Simulation summary

When GdI6LiNa2 (C2) is calculated with HSE06, the calculated minimum direct energy gap is 4.04 eV and the calculated band gap in the presence of spin-orbit coupling is 3.46 eV.

When Cs2O12Pu3Sr (R-3m) is calculated with r2SCAN shifted to the HSE06 gap, the calculated excess of the optical onset over the energy gap is 0.00 eV, the threshold energy for direct absorption of 10 per micrometer is 2.74 eV, the coefficient of direct absorption for 589 nm light is 0.00 per μm and the ideal PCE at 0.5 μm absorber thickness (direct transitions only) is 8.0 %.

When SrPd9Ge2 (I41/amd) is calculated with r2SCAN, the (ρλ)_max (worst transport axis) is 22.9 ×10⁻¹⁶ Ω m².

We ran r2SCAN+U+rVV10 on MnFeCl5 (C2/c) and found that its average partial charge on manganese by Bader partitioning is 1.49 e, its average partial charge on iron by Bader partitioning is 1.61 e and its average partial charge on chlorine by Bader partitioning is -0.62 e.